{"formula": "Si-terminated PtSi(011) with subsurface interstitial F", "case": "axes b < a < c, the most weakly bound atom of an adsorbed layer of 5.1 F atoms/nm² (4 per cell), with the others left on the surface, most stable site 2.37 to 4.73 Å deep", "xc": "RPBE on rescaled rev-vdW-DF2 geometries", "remark": "the same calculation in rev-vdW-DF2 missed its lab check on pure metals", "energy relative to F on the surface [eV]": 3.95}